First-principles data

formula & space group & case & method & remark & result \\
\hline
V$_3$Ta$_2$Al$_5$O$_{14}$N$_2$ & P1, No. 1 & - & HSE06 hybrid DFT & the magnetic order is undecided & net magnetization 0.08 μB/atom \\
RhCa$_2$Si & P4/nmm, No. 129 & - & r2SCAN meta-GGA & - & net magnetization 0.06 μB/atom \\
CaFeScO4 & P21/m & - & r²SCAN+U & - & net magnetization 0.00 μB/atom \\
BiNbTa$_6$ & Pmm2, No. 25 & - & r2SCAN meta-GGA & - & crystallographic density D$_x$ 15.30 g/cm3; energy of cohesion 7.02 eV atom⁻¹; electronic DOS g(E$_F$) 0.46 per eV per atom \\
V$_2$NbLaSe$_5$ & P1, No. 1 & - & r²SCAN+rVV10 & - & enthalpy of formation -1.35 eV atom⁻¹ \\
Ga$_2$FeMn & Pmmn, No. 59 & - & r2SCAN meta-GGA & - & crystallographic density D$_x$ 7.73 g/cm3; formation energy with respect to competing phases 49 meV atom⁻¹; energy of cohesion 3.52 eV atom⁻¹; electronic DOS g(E$_F$) 0.38 per eV per atom \\
Sc2SnO5 & Cmcm & - & r²SCAN+rVV10 & - & enthalpy of formation -3.13 eV atom⁻¹ \\
CoMn$_6$Ge & Amm2, No. 38 & (1 2 2) facet & r2SCAN meta-GGA & - & surface energy γ 1.54 J/m2 \\